formula, space group, system, theory, result
HfTiPd4, Cmmm, -, MACE-MPA-0 (machine-learned potential), Voigt–Reuss–Hill shear modulus 40.76 GPa; Young's modulus (Voigt–Reuss–Hill average) 111.9 GPa; ω_max(Γ) of the simulation cell 190.5 cm^-1; mixing enthalpy with respect to I4/mmm TiPd₂ and I4/mmm HfPd₂ 10.22 meV atom⁻¹; ν (Hill average) 0.373; longitudinal wave velocity of the polycrystalline aggregate 4.286 km s⁻¹
Hf₂TiSi₂, P4/mbm, "neutral vacant Ti site (Vac_Ti), 30-atom supercell, referenced to the pure elements", PET-OMat-S (machine-learned potential), formation enthalpy 2.90 eV